When an F atom (bonded to C, and to Hf of the surface) of intact adsorbed hexafluorobutadiene on bare monoclinic-phase HfO2 (-111) substrate (coverage 0.76 per nm²) is calculated with r²SCAN ΔSCF on r²SCAN+rVV10 geometries (remark: its lab check passed, but had no case like this; at best metastable, as a reacted form is lower), the binding energy Eb of the fluorine 1s level with respect to the vacuum level of the surface without adsorbates (calibrated to one measured line) is 691.69 eV.